First-principles data

AuIn (No. 225)
functional: r2SCAN+rVV10
density of states N(E) averaged over approximately E_F ± 0.2 eV: 0.327 states/eV per atom
Voigt–Reuss–Hill shear modulus: 10.68 GPa
E_Hill: 30.69 GPa
ΔE (vs. P4/mmm phase): -51.75 meV/atom
ν (Hill average): 0.437